r2SCAN run on orthorhombic W2Ru5Pt (Amm2) finished: V/N = 14.2 A^3/atom
LDA run on Sn2SSe3 (Cm) finished: calculated smallest valence-to-conduction band gap at the same k-point = 1.465 eV